Computed values

DFT-PBEsol gives the Ga_Si defect (site 2 of 3) in Ca₂Ir₃PtSi₄ [C222] (1 in 12) a density of electronic states g(E) within roughly 0.4 eV on either side of the Fermi level of 0.463 states/eV per atom.
DFT-PBEsol gives Nb₃GaC [Cmcm] a density of electronic states g(E) within roughly 0.4 eV on either side of the Fermi level of 0.449 states/eV per atom.
DFT-PBEsol gives Al substituting for Ni (site 1 of 6) in Mn4FeNi15 [P4/mmm] (6.67% Al) a density of electronic states g(E) within roughly 0.4 eV on either side of the Fermi level of 1.038 states/eV per atom, a degree of spin polarisation around EF of -2.68 %, a net magnetic moment of the simulation cell (spin only) of 22.32 μ_B and a largest single-site spin moment (m_max) of 3.195 μ_B.
HLE17 gives NbPt₂SeS₂Te₃ [Cm] a density of electronic states g(E) within roughly 0.4 eV on either side of the Fermi level of 0.587 states/eV per atom.
DFT-PBEsol gives F substituting for N in Hf3Zr6N [Cmc21] (1 in 4) a density of electronic states g(E) within roughly 0.4 eV on either side of the Fermi level of 0.850 states/eV per atom.
DFT-HSE06 gives the Si_C defect (site 1 of 2) in Ti₈C₄NO₃ [R3̄m] (6.25% Si) a density of electronic states g(E) within roughly 0.4 eV on either side of the Fermi level of 0.302 states/eV per atom.
DFT-PBEsol predicts that Ho₂CP₂O₂ [C2/m] has a density of electronic states g(E) within roughly 0.4 eV on either side of the Fermi level of 1.315 states/eV per atom, a degree of spin polarisation around EF of -86.60 % and a largest single-site spin moment (m_max) of 3.720 μ_B.
AM05 predicts that the Br_S defect (4-fold site) in V₃S₄ [P6₃/m] (6.25% Br) has a density of electronic states g(E) within roughly 0.4 eV on either side of the Fermi level of 0.551 states/eV per atom.
DFT-r2SCAN gives the neutral V_La defect in LaNiGe [P6₃/mmc] (24-atom cell) a density of electronic states g(E) within roughly 0.4 eV on either side of the Fermi level of 0.923 states/eV per atom.
MS2 predicts that the neutral V_N defect in MoN [P6₃/mmc] (32-atom cell) has a density of electronic states g(E) within roughly 0.4 eV on either side of the Fermi level of 0.405 states/eV per atom.
DFT-HSE06 predicts that the As_Si defect (next to 1 Ge, 4 Si and 5 W) in W₃GeSi₅ [Fmm2] (1 in 15) has a density of electronic states g(E) within roughly 0.4 eV on either side of the Fermi level of 0.124 states/eV per atom.
DFT-HSE06 gives MgCo [Fd-3m] a density of electronic states g(E) within roughly 0.4 eV on either side of the Fermi level of 0.434 states/eV per atom, a degree of spin polarisation around EF of -38.52 % and a largest single-site spin moment (m_max) of 2.289 μ_B.